Simulation summary

At the PBE+D3(BJ) level, Mo2Se3Te (P3m1) (-1.2% biaxial strain in the (0001) plane) shows a harmonic average of the effective mass of holes over crystal directions of 1.401 m_0, a strain-induced change in total energy of 4.091 meV atom⁻¹ and a mean biaxial stress (tension positive) of -2.564 GPa.
At the PBEsol level, the Ni-In compound Ni2In3 (P-3m1) (+0.5% biaxial strain in the (11-20) plane) (remark: doubtful) shows a strain-induced change in total energy of 0.389 meV atom⁻¹.
According to PBE, ScInNb2O8 (P2) (remark: doubtful: it includes the strain energy of another functional's geometry) has a formation energy of -2.76 eV atom⁻¹.
At the PBEsol level, In2Ga3AlP6 (indium gallium aluminum phosphide) (Cm) (+3% uniaxial strain along [010]) shows a distance from In to its farthest first-shell neighbor of 2.546 Å and a mean lateral strain ε_lat of -0.740 %.